DFT results

low-density non-crystalline InGaZnO4 (mass density 5.24 g/cm³), O atom (neighbours Ga at 1.89 Å (which has 4 O), Ga at 1.94 Å (4 O), Zn at 2.03 Å (4 O), Zn at 2.10 Å (5 O)), defect-free, quenched sample 2 by LAK ΔSCF on r2SCAN geometries (remark: not checked against measurements; a learned potential made the glass) => O 1s XPS binding energy shift vs. the mean over O atoms in the defect-free film 0.80 eV
hydroxylated α-cristobalite SiO2(101) (single silanols, 4.9 OH/nm²), O atom (in a molecule with no bond to the surface; bonded to H and C; accepting an H bond from O, donating an H bond to O) of intact adsorbed hexafluoroacetylacetone (enol), coverage 0.61 per nm² by HSE06 ΔSCF on r2SCAN+rVV10 geometries (remark: not checked against measurements) => core-level O 1s binding-energy shift (relative to O bonded to H and C in gaseous Hhfac) 0.09 eV